DFT-PBEsol predicts that Sr2Ca2La4In7Sn (Cm, no. 8) (closely spaced dopants) has a density of states within about 0.4 eV of the Fermi level of 0.681 states/eV per atom and an interaction energy of the pair (negative for attraction) of 0.059 eV.